Computed values

Compound & Symmetry & Theory & ⟨d⟩ from the Ga site to its 6 NNs [angstrom] \\
\hline
AlGa$_{2}$N$_{3}$ & C2/c & DFT (PBEsol) & 2.097 \\
InGa$_{2}$N$_{3}$ & C2/m & DFT (PBEsol) & 2.173 \\